First-principles data

Pb3Zn6La2Si (P-6m2, No. 187); PBEsol (remark: doubtful: the cell and its end members may not have kept one structure); enthalpy of mixing ΔH_mix from the P6/mmm end members LaZn3Si2 and LaZn3Pb2: 24.48 meV per atom